Simulation summary

Q: What does PET-OMat-S (machine-learned potential) give for Mg3La3IrPd2 [P-62m]?
A: The V/N is 23.8 Å^3/atom.

Task: estimate the DFT (r2SCAN) result for HfNb2VN4 [P3m1].
Answer: cell parameter a 2.964 angstrom, lattice parameter c 10.91 angstrom, density ρ 9.428 g/cc, ⟨dNN⟩ 2.168 angstrom and smallest interatomic separation 2.105 angstrom

Q: What does hybrid DFT (HSE06) give for a neutral Mn vacancy (4-fold site) in BaSr2Mn2Si4O14 [C2] (46-atom cell)?
A: The calculated largest eigenvalue gap in the neighborhood of the Fermi level is 2.334 eV, the calculated gap between the highest occupied and lowest unoccupied levels is 2.334 eV, the net magnetic moment of the simulation cell (spin only) is 9 μB and the highest spin magnetic moment among all atomic sites is 3.444 μB.

Task: estimate the rVV10 result for a substitutional gallium impurity at the platinum site (next to 6 Se) in Sn2Pt2S3Se5 [P3m1] (site fraction 1/6).
Answer: cell parameter a 3.803 angstrom, lattice parameter c 22.15 angstrom, average distance from the dopant site to its 6 nearest neighbors 2.640 angstrom and per-atom volume change ΔV/V0 0.182 %

Task: estimate the DFT (r2SCAN) result for Ca2MgTeS2 [Immm].
Answer: ΔEf -1.90 eV per atom

Task: estimate the r2SCAN+SOC result for the (10-11) surface of Ti2Se3 [R-3c] (7.8 Å film).
Answer: CBM depth below vacuum 4.63 eV

Task: estimate the DFT (r2SCAN) result for the (100) surface of Pr2NBi [P4/nmm] (d_slab = 4.6 Å).
Answer: CBM depth below vacuum 2.71 eV

Task: estimate the BEEF-vdW result for a (10-10)-oriented film of AuGa (≈10 Å thick, Ga → Pb substitution at the outermost Ga sites).
Answer: work function 3.95 eV

Q: What does DFT-PBEsol give for a substitutional aluminum impurity at the tin site (site 2 of 3) in Sn3Ge4Se2Te5 [Cm] (site fraction 1/9)?
A: The cell parameter a is 7.242 angstrom, the lattice constant b is 4.192 angstrom, the lattice parameter c is 24.52 angstrom, the average distance from the dopant site to its 6 nearest neighbors is 2.939 angstrom and the per-atom volume change ΔV/V0 is -1.192 %.

Q: What does hybrid DFT (HSE06) give for the (001) surface of RbBeI3 [C2/m] (d_slab = 12.0 Å)?
A: The calculated energy band gap is 4.98 eV.

Q: What does PET-OMat-S (machine-learned potential) give for IrRhCoCu [P3m1]?
A: The V/N is 13.1 Å^3/atom.

Q: What does DFT (r2SCAN) give for a substitutional lead impurity at the silicon site in C54-titanium disilicide (site fraction 1/24)?
A: The cell parameter a is 4.827 angstrom, the lattice constant b is 8.312 angstrom, the lattice parameter c is 8.591 angstrom, the average distance from the dopant site to its 10 nearest neighbors is 2.795 angstrom and the per-atom volume change ΔV/V0 is 2.923 %.

Q: What does DFT (r2SCAN) give for As substituting for P in Sr2CaP2O8 [R-3m] (1 in 8) (remark: doubtful)?
A: The ΔE_sub is 4.29 eV.

Task: estimate the DFT (r2SCAN) result for the (100) surface of Hf4Rh3Zn [I4/mmm] (d_slab = 9.2 Å).
Answer: ⟨dNN⟩ 2.658 angstrom, film thickness (nucleus to nucleus) 7.305 angstrom and smallest interatomic separation 2.567 angstrom

Q: What does DFT-PBEsol give for a neutral vacant gallium site in Mg3Ga [P-6m2] (supercell size: 48 atoms, chemical potential limit: Mg-rich) (remark: doubtful)?
A: The defect formation enthalpy ΔHf is 0.27 eV.

Task: estimate the rVV10 result for IrSnSe4 [C2/m].
Answer: min. optical phonon freq. at Γ (imag. as negative) 58.18 1/cm